Computed values

According to r2SCAN on r2SCAN+rVV10 geometries, a Se atom (in HSe; bonded to H, and to 2 Hf of the surface) of reacted H2Se (split into HSe (on Hf) and H (on O)) on clean (-111) face of HfO2 in the monoclinic phase (coverage 0.76 per nm²) (remark: other products may be lower) has an atoms-in-molecules (AIM) charge on Se in the ground state of -0.50 e, an atoms-in-molecules (AIM) charge on Se with the core vacancy present and its charge counted of -0.17 e and an adsorbate's uptake of Bader electrons in response to core ionisation (overstates the charge transfer) of 0.34.